Computed values

| Crystal | System | Theory | Remark | Thermochemical threshold energy at 0 K [eV] |
|---|---|---|---|---|
| the gas-phase dissociative ionization e⁻ + Mo(PH3) → Mo⁺ + PH3 + 2 e⁻ | - | r2SCAN-D4//ωB97X-D3(BJ) | not checked against measurements; a species has a lower, rearranged form | 7.67 |
| gas-phase dissociative ionization e⁻ + ZrCl3(OMe) → ZrCl3 + OCH3⁺ (rearranged) + 2 e⁻ | - | ωB97M-V//ωB97X-D3(BJ) | not checked against measurements | 12.11 |
| gas-phase reaction e + TeBr → Br⁺ + Te + 2e | - | ωB97M-V//ωB97X-D3(BJ) | not checked against measurements | 13.85 |
| gas-phase dissociative ionization e⁻ + tBuNH2 → CH3C(CH2)(CH3)NH2⁺ (rearranged) + H + 2 e⁻ | parent molecule: tert-butylamine | PBE0-D3(BJ)//ωB97X-D3(BJ) | - | 9.01 |
| gas-phase dissociative electron attachment e⁻ + SiCl(NMe2) → SiCl⁻ + NMe2 | - | ωB97M-V//ωB97X-D3(BJ) | not checked against measurements | 2.97 |
| reaction TaCl5(NH3)(g) + e⁻ → TaCl4(NH3)⁻(g) + Cl(g) | - | B2GP-PLYP-D3(BJ)//ωB97X-D3(BJ) | not checked against measurements | 2.39 |
| dissociative electron attachment to gas-phase ScCl2(SH) producing ScCl2⁻ and SH | - | r2SCAN-D4//ωB97X-D3(BJ) | not checked against measurements | 2.58 |
| gas-phase DEA reaction ClNO2 + e⁻ → ClNO + O⁻ | - | ωB97M-V//ωB97X-D3(BJ) | not checked against measurements | 1.55 |
| gas-phase dissociative ionization e⁻ + GeCl2(OMe) → GeCl(OMe)⁺ + Cl + 2 e⁻ | - | CCSD(T)//ωB97X-D3(BJ) | not checked against measurements | 11.51 |
| the gas-phase ion-pair formation e⁻ + H2NCH2CH2NH2 → NH2CH2CH2NH⁺ (rearranged) + H⁻ + e⁻ | parent molecule: ethylenediamine | B2GP-PLYP-D3(BJ)//ωB97X-D3(BJ) | not checked against measurements | 8.63 |
| gas-phase dissociative ionization e⁻ + EtNH2 → C2H5 + NH2⁺ + 2 e⁻ | parent molecule: ethylamine | ωB97M-V//ωB97X-D3(BJ) | - | 14.70 |
| gas-phase dissociative electron attachment e⁻ + SiF3(SMe) → SiF3 + SMe⁻ | - | ωB97M-V//ωB97X-D3(BJ) | not checked against measurements | 2.26 |
| the gas-phase dissociative electron attachment e⁻ + Al(NCO)2 → Al(NCO) + NCO⁻ | - | ωB97M-V//ωB97X-D3(BJ) | not checked against measurements | -0.47 |
| the gas-phase dissociative ionization e⁻ + SeMeCl → SeMe⁺ + Cl + 2 e⁻ | - | ωB97M-V//ωB97X-D3(BJ) | not checked against measurements | 11.46 |
| As(NH2)⁺ + NH2⁻ channel in the electron-impact ion-pair dissociation of gas-phase As(NH2)2 | - | ωB97M-V//ωB97X-D3(BJ) | not checked against measurements | 9.61 |
| gas-phase dissociative ionization e⁻ + Ga(hfac) → Ga⁺ + hfac + 2 e⁻ | hfac: hexafluoroacetylacetonato | PBE0-D3(BJ)//ωB97X-D3(BJ) | not checked against measurements | 10.59 |
| gas-phase ion-pair dissociation e⁻ + InCl(OH2) → In(OH2)⁺ + Cl⁻ + e⁻ | - | r2SCAN-D4//ωB97X-D3(BJ) | not checked against measurements | 6.24 |
| gas-phase dissociative electron attachment e⁻ + tBuNH2 → CH3C(CH2)(CH3)NH2⁻ + H | parent molecule: tert-butylamine | CCSD(T)//ωB97X-D3(BJ) | not checked against measurements | 4.01 |
| electron-induced ion-pair dissociation of gaseous TaF5(C2H4) into C2H4⁺ and TaF5⁻ | - | B2GP-PLYP-D3(BJ)//ωB97X-D3(BJ) | not checked against measurements | 9.64 |
| gas-phase dissociative electron attachment e⁻ + WOCl4(NCMe) → WCl4(NCMe) + O⁻ | NCMe: acetonitrile | ωB97M-V//ωB97X-D3(BJ) | not checked against measurements | 4.04 |
| gas-phase dissociative ionization e⁻ + AsH2(iPr) → AsH(iPr)⁺ (rearranged) + H + 2 e⁻ | - | CCSD(T)//ωB97X-D3(BJ) | not checked against measurements | 10.93 |
| F-atom loss on electron ionization of gaseous TiOF2 (products: TiOF⁺ + F + 2 e⁻) | - | B2GP-PLYP-D3(BJ)//ωB97X-D3(BJ) | not checked against measurements | 14.05 |
| gas-phase dissociative electron attachment e⁻ + SiMe2(OEt)2 → SiMe(OEt)2 + CH3⁻ | - | B2GP-PLYP-D3(BJ)//ωB97X-D3(BJ) | not checked against measurements | 4.02 |
| gas-phase ion-pair formation e⁻ + Fe(CO)4(OH2) → Fe(CO)3(OH2)⁻ (as loosely held pieces) + CO⁺ + e⁻ | - | PBE0-D3(BJ)//ωB97X-D3(BJ) | not checked against measurements; the double hybrid and the other functionals disagree; a ground state's spin is unsure | 13.81 |